First-principles data

DFT (r2SCAN) predicts that MgCd2ZnO4 (space group Imma) has a compression modulus of 161 GPa.
r2SCAN+rVV10 gives LuSbS3 (space group Pnma) a volumetric mass density of 5.36 g/cm^3, an energy above the lowest-energy combination of other phases of 17 meV/atom and a cohesive energy of 4.63 eV atom⁻¹.